Simulation summary

| crystal | space group | method | remark | direction-averaged hole mass m_h (harmonic mean) [m_0] |
|---|---|---|---|---|
| Ba4SnGeSeS7 | P1 | r²SCAN+D3(BJ)-ATM | doubtful | 0.618 |
| YScIn2N4 | C2/m | SOGGA | doubtful | 0.406 |